A freestanding sheet of SSeW was studied in DFT (PBEsol), where its CBM effective mass equals 0.41 mₑ. Within r2SCAN meta-GGA, rhombohedral lithium antimonate (space group R-3, No. 148) is found to have a CBM effective mass of 0.44 mₑ. Within r2SCAN meta-GGA, SnO2 (space group Fd-3m) is found to have a CBM effective mass of 0.28 mₑ. When SnO2 (P42/mnm) is measured, the electron mass is 0.3 m_e (density-of-states). InAlP2 (space group P3m1) was studied in r2SCAN meta-GGA, where its CBM effective mass equals 0.38 mₑ. CsPb2Cl5 (space group I4/mcm) was studied in PBEsol+D3 (remark: doubtful), where its CBM effective mass equals 0.56 mₑ. Within DFT (PBEsol), monoclinic Cd3SeTe2 (space group Cm, No. 8) (uniaxial [001] strain of -1%) (remark: doubtful: the differences between the cells may be largely numerical noise or rounding) is found to have a CBM effective mass of 0.05 mₑ. trirutile magnesium antimonate was studied in DFT (PBE), where its CBM effective mass equals 0.20 mₑ. Within DFT-LDA, Li2SrNb2O7 (space group I4/mmm) (+1.5% uniaxial strain along [001], other dimensions held) is found to have a CBM effective mass of 0.40 mₑ. Within PBE+D3(BJ), trigonal ordered ZrS1.5Se0.5 (space group P3m1, No. 156) is found to have a CBM effective mass of 0.65 mₑ. Within mBJ, orthorhombic Ag2GePbSe4 (space group Ama2, No. 40) is found to have a CBM effective mass of 0.45 mₑ. Within WC, Zn5SSe4 (space group R3m) (-0.5% biaxial strain in the (0001) plane) is found to have a CBM effective mass of 0.11 mₑ. beta-quartz silica (pressurized to 2.5 GPa) was studied in PBE+D3(BJ), where its CBM effective mass equals 0.53 mₑ. As measured, SiO2 (amorphous) has an electron mass of 0.5 m_e (film, tunnelling effective mass, thermally grown thin oxide, Fowler-Nordheim tunnelling). hexagonal MoSeTe (space group P6_3mc, No. 186) was studied in rev-vdW-DF2, where its CBM effective mass equals 0.54 mₑ. Within rVV10, hexagonal MoSe2Te2W (space group P-6m2, No. 187) is found to have a CBM effective mass of 0.48 mₑ. W2MoO9 (space group P-3m1) (+1.6% uniaxial strain along [0001], other dimensions held) was studied in DFT (PBE) (remark: doubtful: the gap is so narrow that the bands may be inverted), where its CBM effective mass equals 0.21 mₑ. orthorhombic Ca2O6TiZr (space group Amm2, No. 38) was studied in rSCAN, where its CBM effective mass equals 0.86 mₑ. rhombohedral CdPb6Se2Te5 (space group R3m, No. 160) was studied in DFT-LDA (remark: doubtful: the gap is so narrow that the bands may be inverted), where its CBM effective mass equals 0.34 mₑ. MgZnSiGeO6 (space group R3) (+3% biaxial strain in the (0001) plane, other dimensions held) was studied in DFT (PBEsol), where its CBM effective mass equals 0.28 mₑ. trigonal ordered In0.125Al0.875N (space group P3m1, No. 156) ((10-10) biaxial strain, ε_∥ = +2%, ε_⊥ = 0) was studied in DFT (PBEsol), where its CBM effective mass equals 0.41 mₑ. rhombohedral Ge3Hf3N8 (space group R3, No. 146) was studied in DFT (PBE), where its CBM effective mass equals 0.33 mₑ. Within DFT (PBE), trigonal ordered In0.75Al0.25P (space group P3m1, No. 156) is found to have a CBM effective mass of 0.09 mₑ. tetragonal O6PbSr2Ti (space group I4/m, No. 87) was studied in DFT (PBEsol), where its CBM effective mass equals 0.40 mₑ. Within DFT (PBEsol), rhombohedral ordered Al0.5Ga1.5O3 (space group R3, No. 146) (in the Sc3AlO6 lattice) is found to have a CBM effective mass of 0.20 mₑ. GaInO3 II was studied in LAK, where its CBM effective mass equals 0.24 mₑ.